- (001)-oriented tetragonal Rh2MoO6 surface in P4_2/mnm, tetragonal, d_slab = 18.0 Å: r²SCAN E_vac − EF 4.23 eV
- stannite Cu2CdGeSe4 in I-42m, Ca substituting for Cd, 1 in 4: HSE calculated largest eigenvalue gap in the neighborhood of the Fermi level 1.000 eV, calculated HOMO-LUMO gap 1.000 eV; vs measured: undoped Cu2CdGeSe4 (α, stannite type, I-42m): band gap = 1.2 eV